First-principles data

Q: What does r2SCAN give for SrFeH8 (space group I4mm, No. 107)?
A: The calculated E_gap is 2.8 eV.

Task: estimate the HSE06 result for CsK4AuSn4 (space group I-4).
Answer: calculated E_gap 1.2 eV

Q: What does r2SCAN give for Li5Zn2Ge2 (space group P-3m1) (no spin)?
A: The calculated E_gap is 0.0 eV.

Q: What does r2SCAN give for WBe2B2 (space group I4/mmm, No. 139)?
A: The calculated E_gap is 0.0 eV.

Task: estimate the HSE06 result for potassium yttrium tetrafluoride (space group I4_1/amd, No. 141).
Answer: calculated E_gap 9.3 eV

Task: estimate the HSE06 result for Li2AuCl3 (space group R-3m).
Answer: calculated E_gap 4.4 eV

Task: estimate the HSE06 result for RbLuCdF6 (space group P-3).
Answer: calculated E_gap 6.6 eV

Task: estimate the r2SCAN result for rubidium(I) oxide (space group P6_3/mmc, No. 194).
Answer: calculated E_gap 2.3 eV

In experiments on La2Ti2O7 (monoclinic perovskite, P21), the band gap is 3.8 eV.
Q: What does r2SCAN give for orthorhombic lanthanum dititanate (space group Cmc2_1, No. 36)?
A: The calculated E_gap is 3.3 eV.

Task: estimate the HSE06 result for K4PdSe5 (space group Pmma, No. 51).
Answer: calculated E_gap 1.4 eV

Task: estimate the r2SCAN result for Zr3O (space group Pmma, No. 51).
Answer: calculated E_gap 0.0 eV

Q: What does HSE06 give for Zn7Ga11Sn7P25 (space group P1, No. 1)?
A: The calculated E_gap is 2.0 eV.

Q: What does r2SCAN give for Ba3TiTc2O9 (space group P-3m1)?
A: The calculated E_gap is 1.3 eV.

Task: estimate the HSE06 result for SrSnF6 (space group R-3, No. 148).
Answer: calculated E_gap 8.0 eV

Q: What does HSE06 give for HgZn2Cl6 (space group P1)?
A: The calculated E_gap is 4.2 eV.

Task: estimate the HSE06 result for Cs2TlTaS4 (space group I-42m).
Answer: calculated E_gap 3.5 eV

Task: estimate the GW (G₀W₀@r2SCAN) result for RbInH2 (space group Cmcm) (start: r²SCAN).
Answer: calculated E_gap 2.0 eV

Task: estimate the r2SCAN result for CrBe3 (space group P63/mmc).
Answer: calculated E_gap 0.0 eV

Task: estimate the r2SCAN+U result for MnFe2TcO6 (space group Pc).
Answer: calculated E_gap 1.4 eV

Task: estimate the HSE06 result for Sr3Rh(CN)3 (space group P6_3/m, No. 176).
Answer: calculated E_gap 1.4 eV

Task: estimate the HSE06 result for ordered Sr0.5Ca0.5AgP (space group Pnnm, No. 58).
Answer: calculated E_gap 0.8 eV

Q: What does r2SCAN give for Ca3IrO6 (space group P2_1/c, No. 14)?
A: The calculated E_gap is 0.7 eV.

Q: What does PBE0 give for Pb2ZnF6 (space group P-3m1)?
A: The calculated E_gap is 6.3 eV.

Task: estimate the HSE06 result for NaScS2 (space group R-3m, No. 166).
Answer: calculated E_gap 2.7 eV